{"formula": "GaBaGeH", "sg": "P3m1, trigonal", "xc": "r²SCAN+rVV10", "ρ [g/cm3]": 5.57, "decomposition energy (negative if stable) [meV per atom]": -38, "atomization energy per atom [eV per atom]": 3.55}
{"formula": "AlFe₅Si₄", "sg": "Immm, orthorhombic", "xc": "r²SCAN", "ρ [g/cm3]": 6.74, "decomposition energy (negative if stable) [meV per atom]": 0, "atomization energy per atom [eV per atom]": 4.86, "DOS at the Fermi level [per eV per atom]": 0.18}
{"formula": "wittichenite (Cu₃BiS₃)", "xc": "r²SCAN+rVV10", "ρ [g/cm3]": 6.33, "decomposition energy (negative if stable) [meV per atom]": 16, "atomization energy per atom [eV per atom]": 3.74, "lab value": "density 6.19 g/cm³ (wittichenite, synthetic)"}
{"formula": "Pb₃Ba₂CsF₁₁", "sg": "Cm, monoclinic", "xc": "r²SCAN", "ρ [g/cm3]": 5.86, "decomposition energy (negative if stable) [meV per atom]": 25, "atomization energy per atom [eV per atom]": 4.50}
{"formula": "Y2PtO2", "sg": "P-3m1", "xc": "r²SCAN", "ρ [g/cm3]": 7.91, "decomposition energy (negative if stable) [meV per atom]": 189, "atomization energy per atom [eV per atom]": 6.74}
{"formula": "tetragonal WO₃", "sg": "P4/ncc, tetragonal", "xc": "r²SCAN", "ρ [g/cm3]": 7.11, "decomposition energy (negative if stable) [meV per atom]": 5, "atomization energy per atom [eV per atom]": 6.43, "lab value": "WO3 (P21/c): density 7.27 g/cm³ (X-ray density), cohesive energy 2439.8 kJ/mol (standard enthalpy of atomisation at 298 K)"}
{"formula": "CsSbO₃", "sg": "R-3, rhombohedral", "xc": "r²SCAN+rVV10", "ρ [g/cm3]": 5.43, "decomposition energy (negative if stable) [meV per atom]": 0, "atomization energy per atom [eV per atom]": 4.19}
{"formula": "CsCl-type PdLi", "xc": "r²SCAN+rVV10", "ρ [g/cm3]": 7.38, "decomposition energy (negative if stable) [meV per atom]": 21, "atomization energy per atom [eV per atom]": 3.39, "DOS at the Fermi level [per eV per atom]": 0.31}
{"formula": "AgPaTe3", "sg": "Cmcm", "xc": "r²SCAN+rVV10", "ρ [g/cm3]": 8.23, "atomization energy per atom [eV per atom]": 4.19, "DOS at the Fermi level [per eV per atom]": 0.204}
{"formula": "IrLaSi₂", "sg": "Cmcm, orthorhombic", "xc": "r²SCAN", "ρ [g/cm3]": 8.26, "decomposition energy (negative if stable) [meV per atom]": -5, "atomization energy per atom [eV per atom]": 6.11, "DOS at the Fermi level [per eV per atom]": 0.46}
{"formula": "LiAuI₄O₁₂", "sg": "P-1, triclinic", "xc": "r²SCAN", "ρ [g/cm3]": 5.47, "atomization energy per atom [eV per atom]": 2.86}
{"formula": "HgSO₄", "sg": "Pmn2₁, orthorhombic", "xc": "r²SCAN+rVV10", "ρ [g/cm3]": 6.53, "decomposition energy (negative if stable) [meV per atom]": -80, "atomization energy per atom [eV per atom]": 3.73, "lab value": "density 6.47 g/cm³ (rhombic, 293 K)"}
{"formula": "zircon-type DyAsO₄", "xc": "r²SCAN", "ρ [g/cm3]": 6.40, "decomposition energy (negative if stable) [meV per atom]": -243}
{"formula": "TbNi2B5C", "sg": "Imm2", "xc": "r²SCAN", "ρ [g/cm3]": 7.09, "DOS at the Fermi level [per eV per atom]": 0.182}
{"formula": "Pb₄Hf₉C₆", "sg": "P-3m1, trigonal", "xc": "r²SCAN+rVV10", "ρ [g/cm3]": 12.98, "decomposition energy (negative if stable) [meV per atom]": 25, "atomization energy per atom [eV per atom]": 7.09, "DOS at the Fermi level [per eV per atom]": 0.34}
{"formula": "CaGe", "sg": "Pnma, orthorhombic", "xc": "r²SCAN", "ρ [g/cm3]": 3.80, "decomposition energy (negative if stable) [meV per atom]": 16, "atomization energy per atom [eV per atom]": 3.72, "DOS at the Fermi level [per eV per atom]": 0.31}
{"formula": "ThSiTe", "sg": "P4/nmm, tetragonal", "xc": "r²SCAN+D4", "ρ [g/cm3]": 8.01, "decomposition energy (negative if stable) [meV per atom]": 69, "DOS at the Fermi level [per eV per atom]": 0.19, "lab value": "density 7.97 g/cm³ (tetragonal, powder, directly measured)"}
{"formula": "LiSbO₃", "sg": "R-3, rhombohedral", "xc": "r²SCAN", "ρ [g/cm3]": 5.18, "decomposition energy (negative if stable) [meV per atom]": 30, "atomization energy per atom [eV per atom]": 4.35}
{"formula": "BiZrHf", "sg": "P4/nmm, tetragonal", "xc": "r²SCAN+rVV10", "ρ [g/cm3]": 10.94, "atomization energy per atom [eV per atom]": 5.23, "DOS at the Fermi level [per eV per atom]": 0.797}
{"formula": "RbK₃O₄", "sg": "C2, monoclinic", "xc": "r²SCAN+rVV10", "ρ [g/cm3]": 2.88, "decomposition energy (negative if stable) [meV per atom]": 6, "atomization energy per atom [eV per atom]": 3.09}
{"formula": "BiPbKF₆", "sg": "P-6, hexagonal", "xc": "r²SCAN", "ρ [g/cm3]": 6.89, "decomposition energy (negative if stable) [meV per atom]": 10}
{"formula": "GaIrMg", "sg": "Pnma, orthorhombic", "xc": "GGA-PBEsol", "ρ [g/cm3]": 9.74, "DOS at the Fermi level [per eV per atom]": 0.39}
{"formula": "Al₆Ga₂Ba₃", "sg": "I4/mmm, tetragonal", "xc": "GGA-PBE", "ρ [g/cm3]": 4.11, "atomization energy per atom [eV per atom]": 3.19, "DOS at the Fermi level [per eV per atom]": 0.26}
{"formula": "SiO₂ zeolite TON with 9 bridging CF₂ groups", "xc": "r²SCAN-D4", "ρ [g/cm3]": 2.35}